Calculated properties

Compound	Space group	Theory	Remark	Energy of mixing from VCoGe and VCoSi in the F-43m structure [meV/atom]
V2Co2SiGe	P-4m2	MS2	doubtful: it includes the strain energy of another functional's geometry	0.701